Computed values

- Ce2 Cl2 I3 (space group #12): r²SCAN+U shifted to the HSE06 gap computed blueshift of the absorption onset from the bandgap 0.01 eV, E_onset (direct absorption, α = 10/μm) 0.98 eV, direct contribution to the absorption coefficient at 589 nm 1.5 per μm, theoretical maximum power conversion efficiency of a 0.5 μm thick solar cell from direct absorption 26.3 %
- Mn3 O8 Zn3 (space group #12): r²SCAN+U shifted to the HSE06 gap computed blueshift of the absorption onset from the bandgap 0.43 eV, E_onset (direct absorption, α = 10/μm) 2.47 eV, direct contribution to the absorption coefficient at 589 nm 4.1 per μm, theoretical maximum power conversion efficiency of a 0.5 μm thick solar cell from direct absorption 18.0 %